Se-doped β-Ga$_{2}$O$_{3}$ (C2/m, 4.17% of Ga sites substituted, 1.6×10²¹ cm⁻³), periodic array of neutral dopants, site beside 4 O, at the undoped r2SCAN lattice, site symmetry m, no spin-orbit coupling by LAK on r²SCAN geometries (remark: not checked against measurements; another form is close in energy, and other methods may prefer it) → selenium character of the conduction band edge 2.0 %, exchange splitting of the conduction band minimum (minority minus majority spin) 0.020 eV